Computed values

## Zr3Pd4P4 in I-42m
DFT-PBEsol results
calculated band gap: 0.00 eV

## NiRhPdGa in F-43m, (001) in-plane biaxial strain of -1%
DFT-PBEsol results
calculated band gap: 0.00 eV

## BaNiGe₂ in Cmcm, keeping the CaNiGe₂ lattice
DFT-HSE06 results
calculated band gap: 0.00 eV

## Sc₅HfAu₄ in P4/mmm
DFT-HSE06 results
calculated band gap: 0.00 eV